First-principles data

Task: estimate the HSE06 on r2SCAN+rVV10 geometries result for a suspended 6-cation-layer-thick membrane cut parallel to the (101) plane of polar orthorhombic HfO₂ (Pmn2_1) (indices based on a 3.4 × 5.1 × 3.8 Å cell, 2 H₂O uptake on each face per 26 Å² cell, faces named relative to the as-cut polar direction) (remark: not checked against measurements; the film left that phase as it relaxed, and what it became depends on the search; sensitive to the arrangement of H; the k-mesh can miss a band edge).
Answer: ionisation energy E_I on the P+ side 7.94 eV, ionization energy (IE) at the face with negative polarization charge 7.86 eV, EA of the positively polarized surface 1.81 eV, E_vac − E_CBM at the negative polar face 1.73 eV and theoretical energy gap (counting any surface states) 6.13 eV

Q: What does one-shot HSE06 on r2SCAN+rVV10 orbitals and geometries give for a free-standing (001) slab of polar orthorhombic (Pca21) ZrO₂ with 2 cation layers (polar axis: c, adsorbed H₂O: 2 per face, cell area: 27 Å²) (remark: not checked against measurements; it may have no barrier to the lower form; sensitive to the arrangement of H; only metastable; the k-mesh can miss a band edge)?
A: The ionisation energy E_I on the P+ side is 6.36 eV, the ionization energy (IE) at the face with negative polarization charge is 6.62 eV, the EA of the positively polarized surface is 0.66 eV, the E_vac − E_CBM at the negative polar face is 0.92 eV and the theoretical energy gap (counting any surface states) is 5.70 eV.

Task: estimate the one-shot HSE06 on r2SCAN+rVV10 orbitals and geometries result for a vacuum-separated HfO₂ (1̄11) slab containing 6 cation layers and constructed from the monoclinic structure (space group P21/c) (with 2 H2O taken up on each face, doped with 1 La for Hf and 1 interstitial H per 44 Å² cell, dopants in the middle layers) (remark: not checked against measurements; sensitive to the arrangement of H; the k-mesh can miss a band edge).
Answer: ionization energy of the surface with the higher vacuum level 7.33 eV, depth of the valence band maximum below the lower of the two surface vacuum levels 6.67 eV, E_EA on the high-vacuum-level side of the film 1.96 eV, electron affinity (EA) on the lower-vacuum-level side 1.30 eV and theoretical energy gap (counting any surface states) 5.37 eV

Task: estimate the r2SCAN+rVV10 result for an unsupported 6-cation-layer slab model of the (111) surface of cubic fluorite CeO₂ (Fm-3m) (bare 1×2 slab) (remark: the same calculation in HSE06 missed its lab check; the k-mesh can miss a band edge).
Answer: ionization energy from the bulk VBM averaged over both surfaces 6.68 eV